DFT results

Mo2MgO4 (Fd-3m) by r²SCAN+U -> free path beyond which half of the heat is carried at 300 K by the Boltzmann equation in r2SCAN+U 187.0 nm, share of the heat-carrying phonons' scattering that is by four-phonon collisions at 300 K by the Boltzmann equation in r2SCAN+U 17.0 %, rise in the lattice thermal conductivity in r2SCAN+U at 300 K with one isotope of each element 8.1 %
Ti2VO4 (Fdd2) by r²SCAN+U -> free path beyond which half of the heat is carried at 300 K by the Boltzmann equation in r2SCAN+U 40.4 nm, share of the heat-carrying phonons' scattering that is by four-phonon collisions at 300 K by the Boltzmann equation in r2SCAN+U 3.0 %